First-principles data

[r2SCAN ΔSCF] bixbyite Y2O3, zirconium–vacancy complex (Zr_Y–V_O), charge -1, on the Y site with 6 O at 2.25 to 2.33 Å, atom: Zr with 5 O at 2.09 to 2.39 Å, part of the defect (remark: such values missed their lab check, which had only other elements; the ground state's spin is unsure): initial-state term of ΔEB(Zr 3d) (reference: Zr on the Y site, defect charge +1) = -1.52 eV